Computed values

C2 In1 S1 Sc4 (P-6m2) by r2SCAN => average DOS within approximately ±0.4 eV of the Fermi level 0.275 states/eV per atom
Al5 Ge1 (Cmmm), neutral B interstitial (B_i), Ge-rich limit, 36-atom supercell by r2SCAN+SOC (remark: doubtful: it includes the strain energy of another functional's geometry) => E_form 0.95 eV
RbPS3 (Immm), (110) surface, 16.1 Å film by r2SCAN+D3(BJ) => γ_surf 0.18 J/m²
Ag1 In1 Sn3 (C2/m), (001)-oriented surface, 17.4-Å-thick slab by HISS (remark: doubtful: it includes the strain energy of another functional's geometry) => γ_surf 0.54 J/m²
Heusler MnCu2In, Ti substituting for Mn (Ti_Mn), 1-in-8 replacement by r2SCAN (remark: doubtful) => total spin moment per cell 29.23 μ_B
Al3 Ge2 La3 Rh1 (P31m), neutral La vacancy defect (Vac_La), simulation box of 27 atoms by MN12-L => average DOS within approximately ±0.4 eV of the Fermi level 0.381 states/eV per atom
Cs1 S2 Se1 Ti1 (P-1), (110)-oriented surface, 10.3-Å-thick slab by PET-MAD-S 1.6+D3(BJ) (machine-learned potential) => γ_surf 0.75 J/m²
Co4 Ta1 Zr1 (F-43m) by PBEsol+SOC => maximum spin magnetic moment on a single atom 0.332 μ_B, maximum absolute local orbital moment 0.029 μ_B
C2 Ga1 Hf4 In1 (C2/m) by PBEsol => average volume per atom 16.6 Å3/atom
C7 Nb2 W5 (P-6m2), N substituting for C (N_C) (site 2 of 4), dopant: N, 3.57% by HSE06 => average DOS within approximately ±0.4 eV of the Fermi level 0.241 states/eV per atom
Cl1 Rh1 Te1 (C2/m), 2D sheet, 1L nanosheet by rVV10 => E_vac − E_CBM 4.56 eV
N5 Ta3 V2 (P-6m2), neutral N vacancy defect (Va_N) (site 3 of 3), simulation box of 40 atoms by HISS => average DOS within approximately ±0.4 eV of the Fermi level 0.134 states/eV per atom